AlGa2Ge (P4/mmm) / DFT-r2SCAN (remark: without LO-TO splitting) / ω_max(Γ) 211 cm-1
SnGe3C2 (P3m1), -0.8% biaxial strain in the (0001) plane / DFT-PBEsol (remark: without LO-TO splitting) / ω_max(Γ) 639 cm-1